Formula & Symmetry & Functional & Result \\
\hline
InGeF3 & Cm & r2SCAN+rVV10 & occupation n_4p per Ge atom 1.0; centre of gravity of the occupied Ge 4p states with respect to the top of the valence band -4.29 eV; occupation n_2p per F atom 5.6; centre of gravity of the occupied F 2p states with respect to the top of the valence band -5.09 eV \\
FrCuPaS3 & Cmcm & r2SCAN+rVV10 & occupation n_3d per Cu atom 9.7; centre of gravity of the occupied Cu 3d states with respect to the top of the valence band -3.04 eV; occupation n_6d per Pa atom 2.5; occupation n_5f per Pa atom 1.9; centre of gravity of the occupied Pa 5f states with respect to the top of the valence band -1.28 eV; occupation n_3p per S atom 4.7 \\
Cu5GeP & P4/mmm & r²SCAN & occupation n_3d per Cu atom 9.7; centroid of the occupied Cu 3d PDOS (E_F = 0) -3.48 eV; occupation n_4s per Ge atom 1.6; centroid of the occupied Ge 4s PDOS (E_F = 0) -9.28 eV; occupation n_4p per Ge atom 3.6; centroid of the occupied Ge 4p PDOS (E_F = 0) -4.04 eV \\
Ni5PtTe12 & C2/m, no. 12 & r2SCAN+rVV10 & occupation n_5p per Te atom 4.2; centroid of the occupied Te 5p PDOS (E_F = 0) -3.59 eV \\
CaIrGa2Al2 & Pmma, no. 51 & r²SCAN & occupation n_5d per Ir atom 8.2; centroid of the occupied Ir 5d PDOS (E_F = 0) -3.39 eV; occupation n_4s per Ga atom 1.2; centroid of the occupied Ga 4s PDOS (E_F = 0) -6.26 eV; occupation n_4p per Ga atom 2.4; centroid of the occupied Ga 4p PDOS (E_F = 0) -2.82 eV \\
NbRhPt4 & Cmmm, no. 65 & r²SCAN & occupation n_4d per Nb atom 4.0; centroid of the occupied Nb 4d PDOS (E_F = 0) -3.89 eV; occupation n_4d per Rh atom 8.2; centroid of the occupied Rh 4d PDOS (E_F = 0) -3.10 eV; occupation n_5d per Pt atom 8.9; centroid of the occupied Pt 5d PDOS (E_F = 0) -3.76 eV \\
C5H6N2NiO6 & P-1, no. 2 & r2SCAN+U+rVV10 & occupation n_3d per Ni atom 8.2; centre of gravity of the occupied Ni 3d states with respect to the top of the valence band -2.40 eV; occupation n_2p per C atom 2.4; centre of gravity of the occupied C 2p states with respect to the top of the valence band -5.47 eV; occupation n_2p per O atom 4.9; centre of gravity of the occupied O 2p states with respect to the top of the valence band -3.77 eV \\
Hf5FeSn3 & P6_3/mcm, no. 193 & r²SCAN & occupation n_5d per Hf atom 3.2; centroid of the occupied Hf 5d PDOS (E_F = 0) -1.96 eV; occupation n_3d per Fe atom 6.7; centroid of the occupied Fe 3d PDOS (E_F = 0) -2.19 eV; occupation n_5s per Sn atom 1.3; centroid of the occupied Sn 5s PDOS (E_F = 0) -8.09 eV \\